compound & space group & case & functional & remark & result \\
\hline
HfTaCN & P3m1 & (11-20) slab, 9.3 Å thick & EV93 & - & electronic density of states near the Fermi level (within about 0.2 eV) 0.465 states/eV per atom \\
molybdenum cobalt nickel silicide (Mo$_2$CoNiSi$_2$) & R3m & - & DFT-HSE06 & - & electronic density of states near the Fermi level (within about 0.2 eV) 0.572 states/eV per atom \\
rhodium nickel boride (Rh$_3$NiB$_2$) & C2/m & (100) slab, 5.5 Å thick & DFT-HSE06 & - & electronic density of states near the Fermi level (within about 0.2 eV) 0.750 states/eV per atom \\
HfCoAl intermetallic & P-62m & (10-10) slab, 17.7 Å thick & r2SCAN+rVV10 & - & electronic density of states near the Fermi level (within about 0.2 eV) 0.758 states/eV per atom \\
zirconium tantalum germanide (Zr$_2$Ta$_3$Ge$_4$) & P2$_1$/c & (010) slab, 6.9 Å thick & DFT-HSE06 & - & electronic density of states near the Fermi level (within about 0.2 eV) 0.467 states/eV per atom \\
La$_5$CS$_4$ & - & (110)-oriented film, film thickness ~13 Å, {210}-oriented with respect to the parent cubic axes, Gd in place of the outermost La & DFT-PBEsol & - & electronic density of states near the Fermi level (within about 0.2 eV) 0.563 states/eV per atom; spin polarisation near the Fermi level -22.50 %; highest spin moment of any atom 6.745 μ_B \\
AgInBi intermetallic & F-43m & (110) slab, 7.2 Å thick & DFT-HSE06 & doubtful & electronic density of states near the Fermi level (within about 0.2 eV) 0.442 states/eV per atom \\
TiPdIn intermetallic & P6$_3$/mmc & (10-10) slab, 16.0 Å thick & DFT-PBEsol & - & electronic density of states near the Fermi level (within about 0.2 eV) 0.935 states/eV per atom \\
Mg3Y3CuZn2 & P-62m & (10-10) surface, 19.2 Å film & AM05 & - & electronic density of states near the Fermi level (within about 0.2 eV) 1.035 states/eV per atom \\
TaNbCN & P3m1 & (11-20) slab, 8.9 Å thick & DFT-r2SCAN & doubtful: the average over energy may be far from the value at the Fermi level itself, and can even change the other way & electronic density of states near the Fermi level (within about 0.2 eV) 0.507 states/eV per atom \\
Sr$_2$Ni$_3$ intermetallic & P-3m1 & (10-10) slab, 7.0 Å thick & r2SCAN+rVV10 & - & electronic density of states near the Fermi level (within about 0.2 eV) 0.759 states/eV per atom; spin polarisation near the Fermi level -39.63 %; highest spin moment of any atom 0.671 μ_B \\
Mg$_3$La$_3$AuIn$_2$ intermetallic & P-62m & (10-10) slab, 13.3 Å thick & BLYP & - & electronic density of states near the Fermi level (within about 0.2 eV) 1.109 states/eV per atom \\